{"compound": "Hf2ZrNi4Si4", "space_group": "Immm", "system": "+1% uniaxial strain along [001]", "method": "PBEsol", "density of electronic states g(E) within roughly 0.4 eV on either side of the Fermi level [states/eV per atom]": 0.385, "strain energy per atom [meV/atom]": 1.459, "tension-positive uniaxial stress [GPa]": 3.147}